Co3Pd (Pmmm); MEAM (force field); lowest optical phonon at the zone centre (negative if imaginary) 132.2 cm⁻¹